Computed values

transition-state theory on optB88-vdW//r²SCAN+rVV10 gives the reaction HfCl4 → HfCl3* + Cl* (opening one of the surface's Si-Si bonds) on Si(100) (2×1) reconstructed surface with every dimer atom capped by one Cl (A = 1.18 nm², P = 10 Pa) (remark: r2SCAN+rVV10 missed its lab check on sticking probabilities; a higher saddle may lie on the way; a lower path may exist; the product can fall back, so it assumes a further step that takes 1 s; the saddle covers only part of the step; with estimated vibrations) a common logarithm of the net per-site reaction rate in s⁻¹ at 150 °C, competition from other reactions ignored of -33.3, a common logarithm of the net per-site reaction rate in s⁻¹ at 250 °C, competition from other reactions ignored of -29.3, a common logarithm of the net per-site reaction rate in s⁻¹ at 350 °C, competition from other reactions ignored of -26.5 and a common logarithm of the net per-site reaction rate in s⁻¹ at 450 °C, competition from other reactions ignored of -24.5.
HSE06 predicts that the point defect Ag$_\text{i}$ in low quartz (SiO$_{2}$) (charge 0, spin 1/2, about C2 symmetry, nucleus: O with 2 Si at 1.61 to 1.71 Å, 2.58 Å from the atom with the most spin, mean of 2 alike) (remark: this charge is never the stable one) has an oxygen-17 hyperfine interaction tensor eigenvalue closest to zero of -96.4 MHz, a ¹⁷O principal hyperfine coupling constant (middle by magnitude) of -97.3 MHz, a largest-magnitude principal value of the ¹⁷O hyperfine tensor of -164 MHz and a core contribution to the ¹⁷O Fermi contact term of 16.8 MHz.
rev-vdW-DF2 predicts that an adlayer of Me-amd on Al/Rh-terminated RhAl(110) (1.77 nm² cell, Me-amd: N,N'-dimethylacetamidinate) (remark: a forced packing, past saturation) has a Φ at 4.5 adsorbates per nm² of 2.68 eV and an average Bader charge per adsorbate at a coverage of 4.5 nm⁻² of -0.77 e.
HSE06 on r²SCAN geometries predicts that an In atom (neighbours O at 2.05, 2.06, 2.06 and 2.07 Å; H at 1.98 Å; nearest metal Zn at 2.98 Å; 1.98 Å from the defect) at interstitial H (charge 0; as H on metal; nearest metals Zn at 1.6 Å, In at 2.0 Å, Zn at 2.5 Å, Zn at 2.7 Å and Ga at 3.0 Å) in InGaZnO$_{4}$ with an amorphous structure (remark: a learned potential made the glass; the structure isn't a minimum in HSE06; this method's Ga and In couplings were 30 to 70% too small in two measured radicals; the isotropic part lacks core polarization; this form is never the stable one in HSE06) has a ¹¹⁵In Fermi contact hyperfine coupling of -294 MHz, a ¹¹⁵In HFCC (smallest-magnitude principal component) of -267 MHz, a ¹¹⁵In HFCC (intermediate-magnitude principal component) of -301 MHz and a strongest principal hyperfine coupling to the indium-115 nucleus of -313 MHz.
r²SCAN-D4/SMD//B3LYP-D4 gives the cleavage of the Ge–Si bond by HF in water for the GeH(GeH$_{3}$)(SiH$_{3}$)-SiH$_{3}$ cluster model of SiGe (3 extra explicit H2O, [etchant] = 1 M, direct route, no adduct) (remark: this method missed its lab check) a complexation free energy at 25 °C (reactant complex minus separated reactants) of 29.6 kJ mol⁻¹, a ΔG(25 °C) for separated reactants → TS (Ge–Si cleavage with Ge–F formation and 3 H transfers) of 175.3 kJ mol⁻¹ and a Gibbs energy ΔG of the post-reactive complex relative to the reactants at infinite separation (25 °C) of 43.6 kJ mol⁻¹.
HSE06 predicts that Fe on Ti's site in rutile TiO2 (space group P42/mnm) (charge 0, spin 2, about D2h symmetry, nucleus: O with 1 Fe at 1.87 Å and 2 Ti at 1.94 to 2.07 Å, 1.87 Å from the atom with the most spin, mean of 4 alike) has a site-projected net spin of p character (PAW sphere) of 0.022 electrons.
CCSD(T)//PBE0-D3(BJ) predicts that the gas-phase reaction WBr5 + NH3 → WBr4(NH2) + HBr (remark: not checked against measurements; spin-orbit coupling is treated only roughly) has an enthalpy change of the reaction at 298 K of -10.7 kJ mol⁻¹.
rev-vdW-DF2 gives the reaction (Cp)* → CHCHCHCHCH* on Si-terminated hexagonal MoSi2(10-11) (remark: not checked against measurements) a reaction energy with each species adsorbed separately of -0.56 eV.
r²SCAN gives the Σ83 (735)[11-2] symmetric tilt grain boundary in fcc Au a shortest Au–Au interatomic distance of 2.71 Å.
r²SCAN+rVV10 predicts that SiMe3Cl adsorbed on chlorinated monoclinic HfO2(-111), with 2.3 terminal Cl and 6.9 bridging Cl per nm² (not dissociated, surface concentration 0.76E14 cm-2) has a substrate deformation energy E$_{def}$,sub of 0.01 eV, an adsorbate distortion energy of 0.01 eV, an interaction energy between the distorted adsorbate and distorted surface of -0.43 eV and an E$_{ads}$,nl (nonlocal dispersion part of the adsorption energy) of -0.29 eV.
HSE06 gives In-Ga-Zn-O in the amorphous phase, cation composition In:Ga:Zn = 1:1:4 (remark: a learned potential made the glass) an In contribution to the CBM of 13 %, a Ga contribution to the CBM of 6 %, a Zn contribution to the CBM of 33 % and an O contribution to the CBM of 47 %.
optB88-vdW//rev-vdW-DF2 predicts that the surface dissociation step Ti(NH$_{2}$)F* + * → Ti(NH$_{2}$)* + F* on N/Ti-terminated TiN(100) (remark: the same calculation in rev-vdW-DF2 missed its lab check) has an activation energy (E$_{a}$) relative to the adsorbed reactant state of 1.92 eV.
B2GP-PLYP-D3(BJ)//ωB97X-D3(BJ) predicts that the gas-phase dissociative ionization e⁻ + PGMEA → CH3CHOC(O)CH3⁺ + CH2OMe + 2 e⁻ (parent molecule: 1-methoxy-2-propyl acetate) (remark: this method's mean absolute error is over its lab check's limit) has a thermochemical threshold at 0 K of 10.09 eV.
TASK gives a Ga dangling bond (backed by three N) with added H near the interface of SiO2 on the polar faces of GaN (0.7 Å deep in GaN, interface 1, Ga-face (0001) GaN/SiO$_{2}$) (remark: one site in one model; shallow levels aren't counted; a lower structure may be missing; the passivant doesn't stay bonded at the defect; the defect moves or rebonds away from this site; its depth differs with its charge) a most stable defect charge state with the Fermi energy at the valence-band maximum of GaN of 2 e and a stable charge state for the Fermi level at the GaN conduction band minimum of 0.00 e.
r²SCAN predicts that the fcc Cu(111) / 1 atomic plane of hcp Ti(0001) / fcc Cu(111) junction (listed from the bottom up, matched at 4:3:4 surface cells, strained by up to 0.4%, each crystal's close-packed rows turned from the last one's by 30° then 30°, the two leads twinned) (remark: an idealized interface; a layer is distorted or partly rebuilt) has an out-of-plane separation Δz between adjacent Ti and lower Cu layers of 2.39 Å and a smallest nearest-neighbour Cu–Ti separation between the lower copper crystal and the titanium of 2.58 Å.
ωB97M-V/SMD//B3LYP-D4 with no outer waters predicts that the complexation reaction [WO$_{2}$(H$_{2}$PO$_{4}$)(OH)(H$_{2}$O)$_{2}$] + H$_{3}$PO$_{4}$ ⇌ [WO(H$_{2}$PO$_{4}$)$_{2}$(OH)$_{2}$(H$_{2}$O)] + H$_{2}$O in aqueous medium (ligand, in any protonation state: phosphate) (remark: not checked against measurements, and ωB97M-V/SMD's mean absolute error on binding constants is 8.1 log units) has a log_10 K (25 °C) of 2.4 and a ΔG° of reaction at 25 °C of -13.5 kJ mol⁻¹.